* adlayer of Me-amd on Al/Cu-terminated θ-CuAl2(101), 1.41 nm² cell, Me-amd: N,N'-dimethylacetamidinate: rev-vdW-DF2 (remark: not checked against measurements; the surface itself rearranges; at best metastable in rev-vdW-DF2) adlayer energy of formation normalized per adsorbate, 3.6 adsorbates per nm², reference gases CH4, NH3 and H2 3.22 eV
* an adlayer of HCOO on Rh(100), 1.16 nm² cell: RPBE//rev-vdW-DF2 adlayer energy of formation normalized per adsorbate, 8.6 adsorbates per nm², reference gases H2O, CH4 and H2 2.62 eV, adlayer energy of formation normalized per adsorbate, 10.3 adsorbates per nm², reference gases H2O, CH4 and H2 3.08 eV
* OH(ads) on RuAl(110), mixed Al–Ru termination, A = 1.01 nm²: r2SCAN+rVV10//rev-vdW-DF2 (remark: not checked against measurements; the surface itself rearranges; the slab's lower magnetic state isn't used) mean energy of formation per adsorbate from H2O(g) and H2(g) at 13.8 per nm² -0.81 eV, mean energy of formation per adsorbate from H2O(g) and H2(g) at 15.8 per nm² -0.71 eV
* atomic P overlayer on Al/Cu-terminated η2-CuAl(001) (b < c < a setting), A = 1.23 nm²: RPBE//rev-vdW-DF2 (remark: not checked against measurements; the surface itself rearranges; lies above a mixture of thinner and denser layers in rev-vdW-DF2) mean energy of formation per adsorbate from PH3(g) and H2(g) at 7.3 per nm² -0.43 eV, mean energy of formation per adsorbate from PH3(g) and H2(g) at 8.1 per nm² -0.33 eV